HLE17 gives FeTaTe3 (P21/m) (no spin) an electronic DOS in a window of about ±0.2 eV centered on the Fermi energy of 0.638 states/eV per atom.
r2SCAN-L predicts that VCrCo6 (P-6m2, #187) has an electronic DOS in a window of about ±0.2 eV centered on the Fermi energy of 0.992 states/eV per atom.
DFT (PBEsol) gives Ti3TaC2N2 (R-3m) (+2.25% biaxial strain in the (10-10) plane, other dimensions held) an electronic DOS in a window of about ±0.2 eV centered on the Fermi energy of 0.370 states/eV per atom, a strain-induced change in total energy of 21.18 meV atom⁻¹ and an average in-plane normal stress (+ tensile, − compressive) of 14.64 GPa.
r2SCAN meta-GGA gives BaScB2O6 (R-3, #148) an electronic DOS in a window of about ±0.2 eV centered on the Fermi energy of 0.491 states/eV per atom.
DFT (PBEsol) predicts that Ba3Zn4Ge2 (C2/m, #12) has an electronic DOS in a window of about ±0.2 eV centered on the Fermi energy of 0.616 states/eV per atom.
HSE06 hybrid DFT predicts that delta-Pd2Al3 (under +3.38% shear between [0001] and [11-20]) has an electronic DOS in a window of about ±0.2 eV centered on the Fermi energy of 0.197 states/eV per atom.
rVV10 gives NbSnPtTe6 (R3, #146) an electronic DOS in a window of about ±0.2 eV centered on the Fermi energy of 0.496 states/eV per atom.
BLYP predicts that WBO4 (I-4, #82) has an electronic DOS in a window of about ±0.2 eV centered on the Fermi energy of 0.708 states/eV per atom.